First-principles data

## potassium tetratitanate (#12)
G0W0@r²SCAN results
remark: or more
G0W0 electron effective mass along the heaviest direction: 50 m_e